DFT results

Within r2SCANh, Mg16RhSn15O48 (R3) (remark: the magnetic order is undecided) is found to have a magnetic moment per atom of 0.0 μB per atom. Experimentally, Ni0.75Pt0.25 (alloy) has a saturation moment per atom of 0.44 μB. Ni₃Pt (No. 47) was studied in r²SCAN, where its magnetic moment per atom equals 0.7 μB per atom. K2P3 (Fmmm) was studied in r2SCAN+rVV10, where its magnetic moment per atom equals 0.0 μB per atom. Within HSE06+D3, Ag₂CdSiTe₂Se₂ (No. 5) is found to have a magnetic moment per atom of 0.0 μB per atom. Nb₂In (No. 139) was studied in r²SCAN, where its magnetic moment per atom equals 0.0 μB per atom. Within r²SCAN, NaTiO(BO₃) (No. 62) is found to have a magnetic moment per atom of 0.0 μB per atom. Within r2SCAN+rVV10, cubic La2O3 (Ia-3) is found to have a magnetic moment per atom of 0.0 μB per atom. GeTe (No. 62) was studied in r2SCAN+D4, where its magnetic moment per atom equals 0.0 μB per atom. ordered As₂Se₀.₇₅S₂.₂₅ (No. 2) was studied in HSE06+D3, where its magnetic moment per atom equals 0.0 μB per atom. Within r2SCAN+rVV10, Cu₂ZnIn₂S₅ (No. 122) is found to have a magnetic moment per atom of 0.0 μB per atom. BaGe3 (I4/mmm) was studied in r2SCAN+rVV10, where its magnetic moment per atom equals 0.0 μB per atom. Ca4Ga2N (I41/amd) was studied in r²SCAN, where its magnetic moment per atom equals 0.0 μB per atom. ZrCrMn (No. 6) was studied in r²SCAN, where its magnetic moment per atom equals 0.0 μB per atom. Within r²SCAN, Mg₇MoBe₈Si₁₆P₃₂ (No. 82) is found to have a magnetic moment per atom of 0.0 μB per atom. Within r²SCAN, ordered RaHf₀.₁₂₅Zr₀.₈₇₅O₃ (No. 139) is found to have a magnetic moment per atom of 0.0 μB per atom. Within B3LYP, La₁₆Bi₁₅ScO₄₈ (No. 146) is found to have a magnetic moment per atom of 0.0 μB per atom.